Simulation summary

With r2SCAN+rVV10 with HSE06 band edges, we obtain for trigonal B₂O₃(011̄1) covered by cubic BaF₂(110) an Ev(BaF₂) - Ev(B₂O₃) of -0.175 eV and an Ec(BaF₂) - Ec(B₂O₃) of 0.145 eV.
With r2SCAN+rVV10 with HSE06 band edges, we obtain for Fddd Sc2Te3(001) on P-4m2 AlInP2(100) [zincblende (110)] an Ev(Sc₂Te₃) - Ev(AlInP₂) of 0.954 eV and an Ec(Sc₂Te₃) - Ec(AlInP₂) of -0.904 eV.
Calculations on half-Heusler NbFeSb(100) covered by cubic ZnAl₂O₄(100), coincidence cell 2 with r2SCAN+rVV10 with HSE06 band edges yield an Ev(ZnAl₂O₄) - Ev(NbFeSb) of -3.77 eV and an Ec(ZnAl₂O₄) - Ec(NbFeSb) of 1.01 eV.
Calculations on cubic Si(110) covered by rhombohedral NaBiO₃(0001) with r2SCAN+rVV10 with HSE06 band edges yield an Ev(NaBiO₃) - Ev(Si) of -2.61 eV and an Ec(NaBiO₃) - Ec(Si) of -1.09 eV.
Calculations on trigonal Tm₂O₂S(011̄1) covered by tetragonal GeO₂(100) with r2SCAN+rVV10 with HSE06 band edges (remark: 4f levels left out) yield an Ev(GeO₂) - Ev(Tm₂O₂S) of -2.60 eV and an Ec(GeO₂) - Ec(Tm₂O₂S) of -2.98 eV.
With r2SCAN+rVV10 with HSE06 band edges, we obtain for zinc-blende ZnTe(100) covered by SnSe(010) (Cmcm) an Ev(SnSe) - Ev(ZnTe) of -0.0228 eV and an Ec(SnSe) - Ec(ZnTe) of -1.57 eV.
Calculations on R3m MoS2(0001) on Fm-3m ZrO2(111) with r2SCAN+rVV10 with HSE06 band edges yield an Ev(MoS₂) - Ev(ZrO₂) of 2.33 eV and an Ec(MoS₂) - Ec(ZrO₂) of -1.26 eV.
Calculations on cubic TbNiSb(110) covered by TiO₂(110) (P4₂/mnm) with r2SCAN+rVV10 with HSE06 band edges (remark: 4f levels left out) yield an Ev(TiO₂) - Ev(TbNiSb) of -3.12 eV and an Ec(TiO₂) - Ec(TbNiSb) of -0.191 eV.
With r2SCAN+rVV10 with HSE06 band edges, we obtain for rhombohedral B(011̄2) covered by M-LiTa₃O₈(010) an Ev(LiTa₃O₈) - Ev(B) of -3.69 eV and an Ec(LiTa₃O₈) - Ec(B) of -0.835 eV.
Calculations on Pm-3m Ca3SnO(100) on Fm-3m PbTe(100), fit 2 with r2SCAN+rVV10 with HSE06 band edges yield an Ev(Ca₃SnO) - Ev(PbTe) of 1.99 eV and an Ec(Ca₃SnO) - Ec(PbTe) of 1.85 eV.
With r2SCAN+rVV10 with HSE06 band edges, we obtain for Fm-3m Cs2GeF6(111) on 6H SiC(0001)A, fit 2 an Ev(Cs₂GeF₆) - Ev(SiC) of -5.84 eV and an Ec(Cs₂GeF₆) - Ec(SiC) of 0.0366 eV.
With r2SCAN+rVV10 with HSE06 band edges, we obtain for Fm-3m CdF2(110) on I-42d CuGaSe2(110) an Ev(CdF₂) - Ev(CuGaSe₂) of -4.06 eV and an Ec(CdF₂) - Ec(CuGaSe₂) of -0.202 eV.
With r2SCAN+rVV10 with HSE06 band edges, we obtain for cubic Si(111) covered by rhombohedral GeSb₂Te₄(0001), coincidence cell 2 an Ev(GeSb₂Te₄) - Ev(Si) of 0.380 eV and an Ec(GeSb₂Te₄) - Ec(Si) of -0.508 eV.
Calculations on orthorhombic NaAlF₄(010) covered by orthorhombic MoO₃(100) with r2SCAN+rVV10 with HSE06 band edges yield an Ev(MoO₃) - Ev(NaAlF₄) of -0.0242 eV and an Ec(MoO₃) - Ec(NaAlF₄) of -6.11 eV.
Calculations on P4/nmm BiOCl(001) on I4/mmm Ca2ZnN2(001) with r2SCAN+rVV10 with HSE06 band edges yield an Ev(BiOCl) - Ev(Ca₂ZnN₂) of -3.44 eV and an Ec(BiOCl) - Ec(Ca₂ZnN₂) of -1.67 eV.
With r2SCAN+rVV10 with HSE06 band edges, we obtain for tetragonal HfO₂(001) covered by cubic GeTe(110), coincidence cell 2 an Ev(GeTe) - Ev(HfO₂) of 4.47 eV and an Ec(GeTe) - Ec(HfO₂) of -1.55 eV.
With r2SCAN+rVV10 with HSE06 band edges, we obtain for hexagonal PbI₂(0001) [4H polytype] covered by hexagonal AlN(101̄0) an Ev(AlN) - Ev(PbI₂) of 0.187 eV and an Ec(AlN) - Ec(PbI₂) of 3.63 eV.
With r2SCAN+rVV10 with HSE06 band edges, we obtain for trigonal SnSe₂(0001) covered by α-Mg₃Sb₂(0001) an Ev(Mg₃Sb₂) - Ev(SnSe₂) of 1.36 eV and an Ec(Mg₃Sb₂) - Ec(SnSe₂) of 0.611 eV.
With r2SCAN+rVV10 with HSE06 band edges, we obtain for cubic FeS₂(100) covered by TiO₂(112) (I4₁/amd) an Ev(TiO₂) - Ev(FeS₂) of -1.96 eV and an Ec(TiO₂) - Ec(FeS₂) of -0.603 eV.
With r2SCAN+rVV10 with HSE06 band edges, we obtain for β-PbF₂(111) covered by rhombohedral MoS₂(0001) an Ev(MoS₂) - Ev(PbF₂) of 1.68 eV and an Ec(MoS₂) - Ec(PbF₂) of -2.33 eV.
Calculations on P-62m SrP(10-10) on C2/m Gd3BiO3(100) with r2SCAN+rVV10 with HSE06 band edges (remark: 4f levels left out) yield an Ev(SrP) - Ev(Gd₃BiO₃) of -1.02 eV and an Ec(SrP) - Ec(Gd₃BiO₃) of -0.502 eV.
Calculations on P4mm BaTiO3(110) on Cm AlGa3N4(010) [wurtzite (11-20)] with r2SCAN+rVV10 with HSE06 band edges yield an Ev(BaTiO₃) - Ev(AlGa₃N₄) of -2.00 eV and an Ec(BaTiO₃) - Ec(AlGa₃N₄) of -2.45 eV.
With r2SCAN+rVV10 with HSE06 band edges, we obtain for orthorhombic Ba₂ZnAs₂(110) covered by cubic Ar(111) an Ev(Ar) - Ev(Ba₂ZnAs₂) of -8.67 eV and an Ec(Ar) - Ec(Ba₂ZnAs₂) of 0.623 eV.
With r2SCAN+rVV10 with HSE06 band edges, we obtain for hexagonal ZnO(112̄0) covered by cubic Rb₂S(110), coincidence cell 2 an Ev(Rb₂S) - Ev(ZnO) of 1.62 eV and an Ec(Rb₂S) - Ec(ZnO) of 2.06 eV.